Compound	Space group	Functional	Result	experimental value
Ga<sub>2</sub>Al<sub>4</sub>P<sub>3</sub>As<sub>3</sub>	P-4m2	PET-MAD-S 1.6+D3(BJ) (machine-learned potential)	polycrystalline shear modulus in the Voigt-Reuss-Hill approximation 44.16 GPa; Young's modulus (Voigt–Reuss–Hill average) 110.5 GPa; elastic constant C<sub>11</sub> 142.8 GPa; elastic constant C<sub>12</sub> 25.49 GPa; elastic constant C<sub>13</sub> 54.32 GPa; elastic constant C<sub>33</sub> 113.4 GPa	-
Ga<sub>6</sub>NP<sub>5</sub>	Pmm2	PBEsol	polycrystalline shear modulus in the Voigt-Reuss-Hill approximation 56.15 GPa; Young's modulus (Voigt–Reuss–Hill average) 140.1 GPa; Poisson's ratio (Voigt–Reuss–Hill average) 0.248; Vickers hardness (empirical model) 8.478 GPa; longitudinal sound velocity v<sub>l</sub> (polycrystalline) 6.164 km/s; v<sub>t</sub> (polycrystal) 3.569 km/s	-
Ca-Rh-Ga compound CaRhGa	P4/nmm	MACE-MPA-0 (machine-learned potential)	polycrystalline shear modulus in the Voigt-Reuss-Hill approximation 26.56 GPa; Young's modulus (Voigt–Reuss–Hill average) 68.27 GPa; elastic constant C<sub>11</sub> 94.11 GPa; elastic constant C<sub>12</sub> 39.83 GPa; elastic constant C<sub>13</sub> 35.33 GPa; elastic constant C<sub>33</sub> 72.31 GPa	-
V-W compound V<sub>2</sub>W	C2/m	SevenNet-l3i5 (machine-learned potential)	polycrystalline shear modulus in the Voigt-Reuss-Hill approximation 41.16 GPa; Young's modulus (Voigt–Reuss–Hill average) 116.5 GPa; Poisson's ratio (Voigt–Reuss–Hill average) 0.415; longitudinal sound velocity v<sub>l</sub> (polycrystalline) 5.055 km/s; v<sub>t</sub> (polycrystal) 1.929 km/s; Debye characteristic temperature from elastic data 268.4 K	-
Si<sub>2</sub>GeSSe<sub>5</sub>	P3m1	rVV10	polycrystalline shear modulus in the Voigt-Reuss-Hill approximation 21.08 GPa; Young's modulus (Voigt–Reuss–Hill average) 53.62 GPa; elastic constant C<sub>11</sub> 126.6 GPa; elastic constant C<sub>12</sub> 39.90 GPa; elastic constant C<sub>13</sub> 15.50 GPa; elastic constant C<sub>33</sub> 34.73 GPa	-
titanium tungsten niobium carbide (Ti<sub>2</sub>WNbC<sub>4</sub>)	P4mm	PET-MAD-S 1.6 (machine-learned potential)	polycrystalline shear modulus in the Voigt-Reuss-Hill approximation 166.9 GPa; Young's modulus (Voigt–Reuss–Hill average) 413.0 GPa; elastic constant C<sub>11</sub> 469.4 GPa; elastic constant C<sub>12</sub> 223.6 GPa; elastic constant C<sub>13</sub> 94.27 GPa; elastic constant C<sub>33</sub> 592.4 GPa	-
magnesium hexafluorostannate	Fm-3m	PET-MAD-S 1.6+D3(BJ) (machine-learned potential)	polycrystalline shear modulus in the Voigt-Reuss-Hill approximation 40.97 GPa; Young's modulus (Voigt–Reuss–Hill average) 105.4 GPa; elastic constant C<sub>11</sub> 202.5 GPa; elastic constant C<sub>12</sub> 22.26 GPa; elastic constant C<sub>44</sub> 22.63 GPa; Poisson's ratio (Voigt–Reuss–Hill average) 0.287	-
B<sub>2</sub>PN	R3m	LDA	polycrystalline shear modulus in the Voigt-Reuss-Hill approximation 192.9 GPa; Young's modulus (Voigt–Reuss–Hill average) 453.7 GPa; elastic constant C<sub>11</sub> 461.7 GPa; elastic constant C<sub>12</sub> 102.4 GPa; elastic constant C<sub>13</sub> 87.57 GPa; elastic constant C<sub>33</sub> 637.9 GPa	-
Be<sub>4</sub>SeO<sub>3</sub>	P-43m	PET-OMat-S (machine-learned potential)	polycrystalline shear modulus in the Voigt-Reuss-Hill approximation 74.89 GPa; Young's modulus (Voigt–Reuss–Hill average) 190.6 GPa; frequency of the highest optical mode at Γ in the computed cell 873.9 1/cm; mixing enthalpy with respect to F-43m BeSe and F-43m BeO 419.7 meV/atom; Poisson's ratio (Voigt–Reuss–Hill average) 0.273; longitudinal sound velocity v<sub>l</sub> (polycrystalline) 8.139 km/s	-
calcium bismuth sulfide (CaBi<sub>2</sub>S<sub>4</sub>)	C2/m	SevenNet-0 (machine-learned potential)	polycrystalline shear modulus in the Voigt-Reuss-Hill approximation 14.75 GPa; Young's modulus (Voigt–Reuss–Hill average) 35.79 GPa; frequency of the highest optical mode at Γ in the computed cell 258.6 1/cm; Poisson's ratio (Voigt–Reuss–Hill average) 0.213; longitudinal sound velocity v<sub>l</sub> (polycrystalline) 2.891 km/s; v<sub>t</sub> (polycrystal) 1.745 km/s	-
cadmium mercury zinc selenide (CdHg<sub>2</sub>Zn<sub>2</sub>Se<sub>5</sub>)	R3m	Stillinger-Weber (force field)	polycrystalline shear modulus in the Voigt-Reuss-Hill approximation 24.14 GPa; Young's modulus (Voigt–Reuss–Hill average) 63.61 GPa; elastic constant C<sub>11</sub> 100.9 GPa; elastic constant C<sub>12</sub> 44.25 GPa; elastic constant C<sub>13</sub> 36.92 GPa; elastic constant C<sub>33</sub> 86.88 GPa	-
palladium platinum arsenide (PdPt<sub>3</sub>As<sub>8</sub>)	R-3	PBEsol	polycrystalline shear modulus in the Voigt-Reuss-Hill approximation 83.97 GPa; Young's modulus (Voigt–Reuss–Hill average) 212.1 GPa; frequency of the highest optical mode at Γ in the computed cell 280.2 1/cm; mixing enthalpy with respect to Pa-3 PtAs<sub>2</sub> and Pa-3 PdAs<sub>2</sub> 0.661 meV/atom; Poisson's ratio (Voigt–Reuss–Hill average) 0.263; longitudinal sound velocity v<sub>l</sub> (polycrystalline) 5.108 km/s	-
Ba-Sr-Ca-Zn compound Ba<sub>6</sub>SrCa<sub>2</sub>Zn<sub>3</sub>	Cmm2	PET-OMAD-S (machine-learned potential)	polycrystalline shear modulus in the Voigt-Reuss-Hill approximation 10.14 GPa; Young's modulus (Voigt–Reuss–Hill average) 24.30 GPa; frequency of the highest optical mode at Γ in the computed cell 137.3 1/cm; mixing enthalpy with respect to P4mm Ba<sub>2</sub>SrZn and P4mm Ba<sub>2</sub>CaZn 1.776 meV/atom; Poisson's ratio (Voigt–Reuss–Hill average) 0.199; longitudinal sound velocity v<sub>l</sub> (polycrystalline) 2.576 km/s	-
Ti-Ga-Pb compound Ti<sub>4</sub>GaPb	P-6m2	HSE06	polycrystalline shear modulus in the Voigt-Reuss-Hill approximation 64.28 GPa; Young's modulus (Voigt–Reuss–Hill average) 164.9 GPa; elastic constant C<sub>11</sub> 221.0 GPa; elastic constant C<sub>12</sub> 121.9 GPa; elastic constant C<sub>13</sub> 50.31 GPa; elastic constant C<sub>33</sub> 252.3 GPa	-
CaAlGeH	P3m1	SevenNet-l3i5 (machine-learned potential)	polycrystalline shear modulus in the Voigt-Reuss-Hill approximation 19.35 GPa; Young's modulus (Voigt–Reuss–Hill average) 51.03 GPa; elastic constant C<sub>11</sub> 102.9 GPa; elastic constant C<sub>12</sub> 50.58 GPa; elastic constant C<sub>13</sub> 35.11 GPa; elastic constant C<sub>33</sub> 40.11 GPa	-
Hf-Au-In-Ga compound Hf<sub>4</sub>Au<sub>4</sub>InGa<sub>3</sub>	P-43m	MACE-MPA-0 (machine-learned potential)	polycrystalline shear modulus in the Voigt-Reuss-Hill approximation 34.14 GPa; Young's modulus (Voigt–Reuss–Hill average) 93.03 GPa; frequency of the highest optical mode at Γ in the computed cell 169.0 1/cm; mixing enthalpy with respect to F-43m HfAuIn and F-43m HfAuGa 9.499 meV/atom; Poisson's ratio (Voigt–Reuss–Hill average) 0.362; longitudinal sound velocity v<sub>l</sub> (polycrystalline) 3.638 km/s	-
Li<sub>2</sub>TeBr<sub>6</sub>	P-31m	MACE-MPA-0+D3(BJ) (machine-learned potential)	polycrystalline shear modulus in the Voigt-Reuss-Hill approximation 10.90 GPa; Young's modulus (Voigt–Reuss–Hill average) 27.28 GPa; elastic constant C<sub>11</sub> 41.74 GPa; elastic constant C<sub>12</sub> 10.69 GPa; elastic constant C<sub>13</sub> 7.33 GPa; elastic constant C<sub>33</sub> 32.30 GPa	-
aluminum scandium oxide (AlScO<sub>3</sub>)	P2<sub>1</sub>/m	PBEsol	polycrystalline shear modulus in the Voigt-Reuss-Hill approximation 77.80 GPa; Young's modulus (Voigt–Reuss–Hill average) 197.8 GPa; Poisson's ratio (Voigt–Reuss–Hill average) 0.271; longitudinal sound velocity v<sub>l</sub> (polycrystalline) 8.122 km/s; v<sub>t</sub> (polycrystal) 4.551 km/s	AlScO3 (perovskite, Pnma): shear modulus 140 GPa (isotropic aggregate), longitudinal speed of sound 10.08 km/s (isotropic aggregate), transverse speed of sound 5.72 km/s (isotropic aggregate value)
Fe-Pt-Pd compound Fe<sub>3</sub>PtPd<sub>2</sub>	Cmmm	MACE-MPA-0 (machine-learned potential)	polycrystalline shear modulus in the Voigt-Reuss-Hill approximation 77.46 GPa; Young's modulus (Voigt–Reuss–Hill average) 203.2 GPa; Poisson's ratio (Voigt–Reuss–Hill average) 0.312; longitudinal sound velocity v<sub>l</sub> (polycrystalline) 4.999 km/s; v<sub>t</sub> (polycrystal) 2.615 km/s; Debye characteristic temperature from elastic data 360.8 K	-
Cd<sub>5</sub>ZnSSe<sub>5</sub>	R3	Stillinger-Weber (force field)	polycrystalline shear modulus in the Voigt-Reuss-Hill approximation 32.77 GPa; Young's modulus (Voigt–Reuss–Hill average) 82.47 GPa; elastic constant C<sub>11</sub> 101.7 GPa; elastic constant C<sub>12</sub> 36.03 GPa; elastic constant C<sub>13</sub> 32.17 GPa; elastic constant C<sub>33</sub> 107.6 GPa	-
palladium platinum sulfide (PdPtS<sub>2</sub>)	I4<sub>1</sub>22	PBEsol	polycrystalline shear modulus in the Voigt-Reuss-Hill approximation 26.44 GPa; Young's modulus (Voigt–Reuss–Hill average) 74.30 GPa; frequency of the highest optical mode at Γ in the computed cell 448.1 1/cm; mixing enthalpy with respect to P42/mmc PtS and P42/mmc PdS -0.811 meV/atom; Poisson's ratio (Voigt–Reuss–Hill average) 0.405	-
scandium nickel platinum antimonide (Sc<sub>4</sub>Ni<sub>3</sub>PtSb<sub>4</sub>)	P-43m	PET-OMAD-S (machine-learned potential)	polycrystalline shear modulus in the Voigt-Reuss-Hill approximation 60.66 GPa; Young's modulus (Voigt–Reuss–Hill average) 153.4 GPa; frequency of the highest optical mode at Γ in the computed cell 271.3 1/cm; mixing enthalpy with respect to F-43m ScPtSb and F-43m ScNiSb 9.438 meV/atom; Poisson's ratio (Voigt–Reuss–Hill average) 0.264; longitudinal sound velocity v<sub>l</sub> (polycrystalline) 5.010 km/s	-
Hf-Pt-Pd-Zn compound HfPtPdZn	I-4m2	PET-OMAD-S (machine-learned potential)	polycrystalline shear modulus in the Voigt-Reuss-Hill approximation 44.44 GPa; Young's modulus (Voigt–Reuss–Hill average) 122.8 GPa; elastic constant C<sub>11</sub> 184.1 GPa; elastic constant C<sub>12</sub> 160.8 GPa; elastic constant C<sub>13</sub> 165.2 GPa; elastic constant C<sub>33</sub> 235.8 GPa	-
lutetium carbide (Lu<sub>4</sub>C<sub>3</sub>)	I-43d	SevenNet-l3i5 (machine-learned potential)	polycrystalline shear modulus in the Voigt-Reuss-Hill approximation 23.36 GPa; Young's modulus (Voigt–Reuss–Hill average) 65.62 GPa; elastic constant C<sub>11</sub> 139.0 GPa; elastic constant C<sub>12</sub> 101.9 GPa; elastic constant C<sub>44</sub> 27.24 GPa; Poisson's ratio (Voigt–Reuss–Hill average) 0.404	-